First-principles data

Within RPBE + transition-state theory with a kT/h prefactor, a regular Si-O bond near the interface of SiO2 on Si0.75Ge0.25(001) strained to Si (0.6 Å into the Si0.75Ge0.25 from interface 1, total charge 0, reaction: Si-O + H2 → Si-H + H-O) (remark: one path at one site in one model; not checked against measurements) is found to have a log10 of the zero-point-corrected reverse rate per second (at 125 °C) of 8.2 and a log10 of the zero-point-corrected reverse rate per second (at 400 °C) of 10.3.
the transition state in the aqueous cleavage of the Si-Si bond of SiH(SiH3)2-SiH3 (a cluster model of silicon) by NH3 (3 further explicit waters, etchant at 1 mol/L, direct path with no adduct; at this point: Si-N forms, Si-Si breaks and H transfer) was studied in B3LYP-D4/C-PCM, where its Si-Si distance (bond to the leaving group) equals 4.085 Å, its magnitude of the imaginary frequency equals 1211 cm-1, its Si-N distance (forming bond) equals 1.790 Å and its angle between the forming bond and the bond to the leaving group equals 48 degrees.
C on N's site next to a vacancy of N in Si2N2O [Cmc21] (charge +3, spin 1/2, about C1 symmetry, nucleus: Si with 1 O at 1.61 Å and 3 N at 1.71 to 1.74 Å, 4.43 Å from the atom with the most spin) was studied in hybrid DFT (HSE06) (remark: the isotropic part lacks core polarization), where its principal ²⁹Si hyperfine value (smallest in size) equals -4.25 MHz, its principal ²⁹Si hyperfine value (middle in size) equals -4.33 MHz and its principal ²⁹Si hyperfine value (largest in size) equals -6.22 MHz.
An O atom (bonded to 1 In and 2 Ga; 3.17 Å from the defect) at interstitial H (charge +1; as a hydroxyl; nearest metals In at 2.5 Å, Zn at 2.5 Å, In at 2.7 Å, In at 2.7 Å and Zn at 2.7 Å) in a-In–Ga–Zn–O with cation ratio In:Ga:Zn = 1:1:2 was studied in DFT (r2SCAN) (remark: such values missed their lab check; a learned potential made the glass), where its quadrupole coupling C_Q of ¹⁷O equals 5.53 MHz and its field-gradient asymmetry η equals 0.53.
Within DFT (PBEsol), vacancy-compensated Sm-doped Pca2₁ Hf0.5Zr0.5O2, Sm on 6.25% of cation sites and vacancies on 1.56% of O sites (zero stress, single Hf15Zr15Sm2O63 SQS, homogeneous polarization switching via Pbcm, O ions crossing the cation planes) (remark: not checked against measurements) is found to have a switching barrier of 141.9 meV per formula unit, an energy of the reversed state relative to the start, with the dopants left in place of 4.0 meV per formula unit and a spontaneous polarization (half the charge switched along c) of 66.0 μC/cm².
the gas-phase dissociative electron attachment e⁻ + SiMe2(OEt) → SiMe(OEt) + CH3⁻ was studied in PBE0-D3(BJ)//ωB97X-D3(BJ) (remark: not checked against measurements), where its thermochemical threshold energy at 0 K equals 2.40 eV.
a shorted capacitor of tetragonal (P4mm) PbTiO3 (001) between Ir-ended IrAl(001) electrodes (17 cation planes thick, ending in TiO2, CsCl-type IrAl strained to fit the film, abrupt single-domain model, at the interface that the polarization points toward) was studied in r2SCAN+rVV10 (remark: not checked against measurements; the electrode is strained by up to 8.3%), where its areal density of contacts from the film's O to the electrode's Ir equals 13.3 per nm², its shortest length of contacts from the film's O to the electrode's Ir equals 2.19 Å, its mean length of contacts from the film's O to the electrode's Ir equals 2.19 Å, its areal density of contacts from the film's Ti to the electrode's Ir equals 26.6 per nm², its shortest length of contacts from the film's Ti to the electrode's Ir equals 2.70 Å and its mean length of contacts from the film's Ti to the electrode's Ir equals 2.70 Å.
A C atom (in C4H13N2OSn; bonded to 3 H and N; one of 4 alike) of the adsorbed product of the step O-Sn(NMe2)3* + H2O → O-Sn(NMe2)2(OH)* + HNMe2 (earlier: Sn(NMe2)4 binds at O-H and loses NMe2 as HNMe2) on α-cristobalite SiO2(101) with 4.9 single silanols per nm² (coverage 0.61 per nm²) was studied in r2SCAN on r2SCAN+rVV10 geometries (remark: the product may have lower forms), where its Bader charge of C (ground state) equals 0.29 e, its Bader charge of C (with the core hole, counting its charge) equals -0.76 e, its adsorbate's gain of Bader electrons with the core hole (which overstates the charge transfer) equals 0.10 and its range of the initial-state C 1s shifts over the like atoms (highest less lowest) equals 0.24 eV.